{"compound": "palladium germanide (Pd2Ge)", "space_group": "P63/mmc", "system": "pressure: 6 GPa", "method": "revPBE", "DOS within ~0.2 eV of EF [states/eV per atom]": 0.520}